| crystal | symmetry | functional | remark | Rb<sub>3</sub>NbSe<sub>3</sub>Te–Cs<sub>3</sub>NbSe<sub>3</sub>Te mixing energy (R3m endmembers as reference) [meV atom⁻¹] |
|---|---|---|---|---|
| CsRb<sub>2</sub>NbSe<sub>3</sub>Te | Cm, No. 8 | DFT (LDA) | doubtful: the cell and its end members may not have kept one structure | 1.050 |